Computed values

compound & case & method & remark & result \\
\hline
amorphous In-Ga-Zn oxide (In:Ga:Zn = 2:1:2) & Zn atom (bonded to 5 O; 2.83 Å from the defect) at interstitial H (charge -1; as a hydroxyl; nearest metals In at 2.6 Å, In at 2.6 Å, Zn at 2.8 Å, In at 2.9 Å and Zn at 3.1 Å) & HSE06 on r2SCAN geometries & such values missed their lab check; a learned potential made the glass; it may ionize in a larger cell; metals trap two of the electrons, and in HSE06 such forms are almost never as stable as charge +1 & ⁶⁷Zn quadrupole coupling constant (C_Q) 13.8 MHz \\
Si(110) with a single hydrogen atom chemisorbed on each first-layer silicon atom & etch step (*Si)(*SiH)2Si• + CF4(g) → (*Si)(*SiH)2SiF + CF3(g) (the dangling bond taking F from CF4), lateral cell size: 1.25 nm² & HSE06-D3(BJ)//r2SCAN+rVV10 with a CCSD(T) cluster correction & not checked against measurements & initial-state adsorption energy E$_{ad}$ (negative for binding) -0.12 eV; ΔE (separated reactants → separated products) -0.21 eV; reaction energy from separated reactants to adsorbed products -0.35 eV; E$_{des}$ of the gaseous product 0.14 eV \\
the aqueous oxidation of the Si-Si bond of Si(OH)2-Si on an edge of a ten-atom cage cut from silicon and capped with H, as on a (100) face (a cluster model of silicon) by ClO⁻ & 3 further explicit waters, etchant at 1 mol/L, one-step oxidation & ωB97M-V/SMD//B3LYP-D4 & this method missed its lab check & electronic energy ΔE of the prereaction complex referenced to the free reactants -65.6 kJ/mol; electronic energy of the transition state relative to the separated reactants (2 Si-O bonds form, Si-Si breaks and O-Cl breaks) -44.7 kJ/mol; E$_{el}$(product complex) − E$_{el}$(separated reactants) -568.2 kJ/mol \\
2D TaOClI (NbOI$_2$ prototype), Cl top / I bottom & geometry optimization started from a polar phase & DFT-LDA & not checked against measurements; it has no polar well & lattice constant along the metal–oxygen chains 3.830 Å; lattice constant along the halogen-bridged axis 7.005 Å; thickness t between the top and bottom planes of atoms 4.20 Å; M–M bond alternation across the halogen bridges, long minus short 1.058 Å; electrostatic potential step ΔV (upper minus lower vacuum) -0.971 V \\